First-principles data

| crystal | case | functional | remark | result |
|---|---|---|---|---|
| otherwise unpassivated AlN(10-10) surface | reaction In(CH3)3(g) + NH2* → NH(In(CH3)2)* + CH4(g) (exchange with a surface group; the two bonds swap partners) at a surface Al atom, a neighbouring N bears H, 1.23 nm² cell | transition-state theory on HSE06-D3(BJ)//r²SCAN+rVV10 | not checked against measurements; the reference surface relaxed to a lower form; the surface rearranged as it relaxed | log10 of the rate of crossing the barrier in s⁻¹ (from the gas at 1 Torr, per free site, 1100 °C) 2.3; log10 of the rate of crossing the barrier in s⁻¹ (from the gas at 1 Torr, per free site, 1350 °C) 2.0; log10 of the rate of crossing the barrier in s⁻¹ (from the gas at 1 Torr, per free site, 1600 °C) 1.7; log10 of the rate constant of crossing the barrier in s⁻¹ (from the adsorbed state, 1100 °C) 6.8; log10 of the rate constant of crossing the barrier in s⁻¹ (from the adsorbed state, 1350 °C) 7.8; log10 of the rate constant of crossing the barrier in s⁻¹ (from the adsorbed state, 1600 °C) 8.5 |
| InGaZnO4 (amorphous, low density, 4.75 g/cm³) | In atom (bonded to 5 O; 3.70 Å from the defect) at an O vacancy holding one H (charge -1; as H on metal; the missing O was bonded to 1 In, 1 Ga and 1 Zn; nearest metals In at 1.7 Å, Zn at 1.8 Å, Ga at 2.3 Å, In at 3.7 Å and In at 4.2 Å) | LAK on r²SCAN geometries | such values missed their lab check, which had only other elements; a learned potential made the glass; metals trap two of the electrons, and in HSE06 such forms are almost never as stable as charge +1; the sign means little, as η is near 1 | quadrupole coupling C_Q of ¹¹⁵In -206 MHz |
| P21/c monoclinic phase of Hf0.5Zr0.5O2 with N dopants at 3.12% of anion sites and charge-neutralizing O vacancies at 1.56% of sites | clamped to the polar phase's (001) plane at 0% biaxial strain, in its own lowest orientation, one quasi-random Hf16Zr16O61N2 cell | r²SCAN+rVV10 | - | effective coordination number of N 3.8; mean bond length of N 2.129 Å |
| Si(100)-(2×1), with one H on each dimer atom | reaction BCl3 → BCl2* + Cl* (opening one of the surface's Si-Si bonds), 1.18 nm² cell, gas at 10 Pa | transition-state theory on HSE06-D3(BJ)//r²SCAN+rVV10 | r2SCAN+rVV10 missed its lab check on sticking probabilities; with estimated vibrations | log10 of the rate constant of the reaction from the adsorbed state in s⁻¹ (250 °C) -6.2 |